Calculated properties

## In2AlAs2Sb [Imm2], +2.4% biaxial strain in the (010) plane
PBE results
E(ε) − E(0): 10.31 meV per atom
direction-averaged in-plane stress σip (positive for tension): 2.223 GPa

## TaNbTiN3 [P-6m2, hexagonal], +2% uniaxial strain along [11-20], other dimensions held
PET-OMat-S (machine-learned potential) results
E(ε) − E(0): 6.900 meV per atom
tension-positive uniaxial stress: 10.26 GPa

## Ni4In7Sb [R3m, rhombohedral], +2.4% biaxial strain in the (0001) plane
CHGNet 0.3.0 (machine-learned potential) results
E(ε) − E(0): 3.163 meV per atom
direction-averaged in-plane stress σip (positive for tension): 1.105 GPa

## LiC [Immm], +1.5% biaxial strain in the (001) plane
PBE+D3(BJ) results
E(ε) − E(0): 2.295 meV per atom
direction-averaged in-plane stress σip (positive for tension): 1.954 GPa

## In6P5As [C222, orthorhombic], +3% biaxial strain in the (001) plane, other dimensions held
PET-OMAD-S (machine-learned potential) results
E(ε) − E(0): 18.79 meV per atom
direction-averaged in-plane stress σip (positive for tension): 3.623 GPa

## Zn2SSe [P-4m2, tetragonal], +1% biaxial strain in the (001) plane
CHGNet 0.3.0 (machine-learned potential) results
E(ε) − E(0): 0.432 meV per atom
direction-averaged in-plane stress σip (positive for tension): 0.399 GPa

## thallium monoselenide [P63/mmc, hexagonal], +1% biaxial strain in the (0001) plane
PET-OMAD-S (machine-learned potential) results
E(ε) − E(0): 1.254 meV per atom
direction-averaged in-plane stress σip (positive for tension): 0.598 GPa

## MgZnSe2 [P63mc, hexagonal], +3.6% biaxial strain in the (0001) plane, other dimensions held
LDA results
remark: doubtful
E(ε) − E(0): 23.33 meV per atom

## AlNO4 [P3121], +3% shear strain between [0001] and [1-100]
PBEsol results
E(ε) − E(0): 1.122 meV per atom
τ_shear: 1.200 GPa

## TiNb3Al2C2 [P3m1], +2.4% biaxial strain in the (0001) plane, other dimensions held
PET-MAD-S 1.6 (machine-learned potential) results
E(ε) − E(0): 18.79 meV per atom
direction-averaged in-plane stress σip (positive for tension): 8.268 GPa

## SOD-magnesium monoxide, -1% biaxial strain in the (001) plane
PET-OMAD-S (machine-learned potential) results
E(ε) − E(0): 1.890 meV per atom
direction-averaged in-plane stress σip (positive for tension): -2.095 GPa

## WMoTe4, sheet, +1% biaxial strain in its plane
PBEsol results
E(ε) − E(0): 2.750 meV per atom
avg. in-plane σ2D (tension > 0): 1.258 N/m

## Ca5CdO6 [Cm, monoclinic], +1.5% uniaxial strain along [100]
PET-OMAD-S (machine-learned potential) results
E(ε) − E(0): 1.355 meV per atom
tension-positive uniaxial stress: 1.843 GPa

## HfTi3Si4 [Pm, monoclinic], +1.5% biaxial strain in the (001) plane
PET-MAD-S 1.6 (machine-learned potential) results
E(ε) − E(0): 5.816 meV per atom
direction-averaged in-plane stress σip (positive for tension): 3.968 GPa

## Sn2PtSe6 [P-3m1], -1.2% uniaxial strain along [11-20]
PBE+D3(BJ) results
E(ε) − E(0): 0.999 meV per atom
tension-positive uniaxial stress: -1.156 GPa

## MgLa2O4 [I4/mmm, tetragonal], +0.8% biaxial strain in the (001) plane
PBE results
E(ε) − E(0): 1.276 meV per atom
direction-averaged in-plane stress σip (positive for tension): 1.784 GPa

## bismuth orthotantalate [I41/amd, tetragonal], -3% uniaxial strain along [001]
PET-OMAD-S+D3(BJ) (machine-learned potential) results
E(ε) − E(0): 8.999 meV per atom
tension-positive uniaxial stress: -6.408 GPa

## InGa3TeSe3 [P3m1, trigonal], +1% biaxial strain in the (0001) plane
PBE+D3(BJ) results
E(ε) − E(0): 1.360 meV per atom
direction-averaged in-plane stress σip (positive for tension): 0.860 GPa

## CaMg2Sb2 [P-3m1, trigonal], +1.5% biaxial strain in the (0001) plane
WC results
E(ε) − E(0): 3.210 meV per atom
direction-averaged in-plane stress σip (positive for tension): 1.379 GPa

## HfPtSi [F-43m, cubic], -1% biaxial strain in the (110) plane
MS2 results
E(ε) − E(0): 3.522 meV per atom
direction-averaged in-plane stress σip (positive for tension): -3.067 GPa

## ReMoO6 [P4212, tetragonal], -3% biaxial strain in the (100) plane
PBEsol results
remark: doubtful
E(ε) − E(0): 26.70 meV per atom

## Ag2NiGeO4 [Pmm2, orthorhombic], +1% biaxial strain in the (001) plane
PET-OMat-S (machine-learned potential) results
remark: doubtful: it relaxed to a cell whose proportions differ from the given one's by over 8%
E(ε) − E(0): 1.625 meV per atom
direction-averaged in-plane stress σip (positive for tension): 2.190 GPa

## YSi2TaO8 [I-4m2, tetragonal], +1.5% shear strain between [001] and [110]
PBEsol results
E(ε) − E(0): 0.726 meV per atom
τ_shear: 1.415 GPa

## SrAuBi [P63/mmc, hexagonal], +1% biaxial strain in the (10-10) plane
PBE results
E(ε) − E(0): 1.140 meV per atom
direction-averaged in-plane stress σip (positive for tension): 0.647 GPa

## Nb6AsP5 [Cm, monoclinic], -1% uniaxial strain along [001]
PBE results
E(ε) − E(0): 1.079 meV per atom
tension-positive uniaxial stress: -2.162 GPa

## HfSnSi2O8 [I-4m2], -2% biaxial strain in the (110) plane
SevenNet-l3i5 (machine-learned potential) results
E(ε) − E(0): 8.532 meV per atom
direction-averaged in-plane stress σip (positive for tension): -6.279 GPa

## CdZn5S6 [P3m1, trigonal], +1.5% biaxial strain in the (0001) plane
Stillinger-Weber (force field) results
E(ε) − E(0): 3.641 meV per atom
direction-averaged in-plane stress σip (positive for tension): 1.971 GPa

## Sn2GeSiO8 [Cmmm, orthorhombic], +1.5% biaxial strain in the (001) plane
PBE results
E(ε) − E(0): 4.741 meV per atom
direction-averaged in-plane stress σip (positive for tension): 4.593 GPa

## Li4Cl3Br [Cmmm, orthorhombic], -1% uniaxial strain along [100]
PBE results
E(ε) − E(0): 0.426 meV per atom
tension-positive uniaxial stress: -0.523 GPa

## Rb3Cl2Br [P-6m2, hexagonal], +2.4% uniaxial strain along [0001], other dimensions held
MACE-MPA-0 (machine-learned potential) results
E(ε) − E(0): 2.261 meV per atom
tension-positive uniaxial stress: 0.771 GPa

## Pb2GeSe3 [P-3m1, trigonal], +1% biaxial strain in the (10-10) plane, other dimensions held
PBEsol results
E(ε) − E(0): 2.024 meV per atom
direction-averaged in-plane stress σip (positive for tension): 1.316 GPa

## low cristobalite (silicon(IV) oxide), +1.2% biaxial strain in the (001) plane
PET-MAD-S 1.6+D3(BJ) (machine-learned potential) results
E(ε) − E(0): 0.753 meV per atom
direction-averaged in-plane stress σip (positive for tension): 0.708 GPa